Simulation summary

Formula & Space group & System & Theory & Remark & Surface energy [J/m2] \\
\hline
CrP2 & C2/m & (100) surface, 14.1 Å film & DFT (LDA) & doubtful: it includes the strain energy of another functional's geometry & 1.81 \\